| compound | system | functional | remark | IIR per cell (E ⊥ surface) [km/mol] |
|---|---|---|---|---|
| H-terminated Si(100)-(2×1) (one H per dimer atom) | band of the twist of CH2 bonded to C and Si (mixed with the rock of CH3 bonded to C; the lower in wavenumber of 2 such; one mode per cell) at the reacting site after the step Si-H* + Si(nPr)Cl3 → Si-Si(nPr)Cl2* + HCl, lateral cell size 1.2 nm² | rev-vdW-DF2 | not checked against measurements; the product may have lower forms | 4.2 |
| amorphous SiO2 with 4.1 OH per nm² | band of the bend of CH bonded to two C and Hf (the 6th highest in wavenumber of 6 such; 3 modes per cell) at the reacting site after the step O-H* + (O)2Hf(C5H5)(NMe2)* → (O)3Hf(C5H5)* + HNMe2 (earlier: HfCp(NMe2)3 binds at O-H and loses NMe2 as HNMe2, then the grafted group loses NMe2 as HNMe2 to another O-H), 1.5 nm² cell | r²SCAN+rVV10 | not checked against measurements; one small patch, and a learned potential made the glass; the product may have lower forms | 120 |
| a-InGaZnO4 terminated by OH at an areal density of 6.9 nm⁻² | band of the antisymmetric deformation of CH3 bonded to Al (4 modes per cell) at the reacting site after the step O-H* + AlMe3 → O-AlMe2* + CH4, lateral cell size 1.2 nm² | rev-vdW-DF2 | not checked against measurements; one small patch, and a learned potential made the glass; the product may have lower forms | 2.4 |
| hydroxylated monoclinic HfO2(-111), with 2.3 terminal OH and 2.3 bridging OH per nm² | band of the Hf-O stretch of OH bonded to two Hf (one mode per cell) at the reacting site after the step O-H* + MoOCl4 → O-MoOCl3* + HCl, 1.3 nm² cell | r²SCAN+rVV10 | not checked against measurements; other bonds also changed, which the equation doesn't show; the product may have lower forms; less sure, as it couples to atoms that were held | 19 |
| Ge(111), with one H on each top Ge atom | band of the bend of GeH bonded to three Ge (8 modes per cell) at the reacting site after the step Ge-H* + MoO2Cl2 → Ge-MoO2Cl* + HCl, 1.2 nm² cell | rev-vdW-DF2 | not checked against measurements; the product may have lower forms | 0.3 |
| Ru(0001) surface with a (2×2) overlayer of O in hcp hollows at 0.25 ML coverage | band of the rock of CH3 bonded to N (mixed with the antisymmetric N-C stretch of CH3 bonded to N; the 3rd highest in wavenumber of 3 such; 2 modes per cell) at the reacting site after the step SiMe3(NMe2) → SiMe3* + NMe2*, lateral cell size 1.0 nm² | DFT-PBEsol | not checked against measurements; the product may have lower forms | 0.5 |
| pristine Co(0001) slab | band of the symmetric Hf-Cl stretch of Cl bonded to Hf (one mode per cell) at the reacting site after the step HfCl4 → HfCl3* + Cl*, lateral cell size 0.8 nm² | r²SCAN+rVV10 | not checked against measurements; the product may have lower forms | 3.0 |
| β-Si3N4(0001) surface terminated with 6.0 NH2 and 6.0 NH per nm² | band of the scissor of NH2 bonded to Si (2 modes per cell) at the reacting site after the step N-H* + Si(nPr)(OMe)3 → N-Si(nPr)(OMe)2* + MeOH, lateral cell size 1.5 nm² | r²SCAN+rVV10 | not checked against measurements; the product may have lower forms | 29 |
| Mo(110) with a (2×1) half-layer of O in threefold hollows | band of the symmetric Si-C stretch of CH3 bonded to Si (one mode per cell) at the reacting site after the step SiMe3(NMe2) → SiMe3* + NMe2*, lateral cell size 1.1 nm² | r²SCAN+rVV10 | not checked against measurements; the product may have lower forms | 0.3 |
| Ir(111) with a (2×2) O adlayer at quarter-monolayer coverage in fcc hollows | band of the bend of CH bonded to two C and Pt (mixed with the rock of CH3 bonded to Pt; the 6th highest in wavenumber of 6 such; 3 modes per cell) at the reacting site after the step Pt(MeCp)Me3 → C9H15Pt* + H* (Pt(MeCp)Me3 dissociates at a C-H bond of the ring's methyl), lateral cell size 1.0 nm² | r²SCAN+rVV10 | not checked against measurements; the product may have lower forms | 6.9 |